Computed values

demicheleite-(Cl) (BiSCl) in Pnma, substitutional Mg on the Bi site, with 25% magnesium | LDA (VWN) (remark: doubtful: the moment doesn't fit the electron count, so bands are partly filled on this k-mesh) | net spin moment of the cell: 0.659 μB | largest spin moment on one atom: 0.258 μB
Hg2AlGa3Se4 in Cm | DFT (PBEsol) | bulk modulus: 20 GPa
orthorhombic Cd4Hg2S5Te in C222, neutral S antisite on the Hg site, pure-element reservoirs, 24-atom supercell | PET-OMat-S+D3(BJ) (machine-learned potential) | formation energy: 1.82 eV
W5Mo2 in R-3m | r2SCAN meta-GGA | density of states within about 0.4 eV of the Fermi level: 0.473 states/eV per atom
rhombohedral lithium lead fluoride (Li2PbF6) in R3, neutral F-site vacancy (site 2 of 2), 36 atoms per supercell | HSE06 hybrid DFT | mean outward shift of the defect site's first shell of neighbours: 0.162 Å | largest shift of a host atom: 0.358 Å
MgPd2 in Pnma, (001) surface, 12.2 Å film | r2SCAN meta-GGA (remark: doubtful) | density of states within about 0.2 eV of the Fermi level: 0.447 states/eV per atom
tetragonal YCo2SiP in I4mm, substitutional S on the P site, sublattice concentration 1/5 | r2SCAN meta-GGA (remark: doubtful) | substitution energy: 0.56 eV
GaAlP2 in P3m1, neutral Al vacancy, 36-atom cell, from the pure elements | DFT (PBEsol) | formation energy: 4.86 eV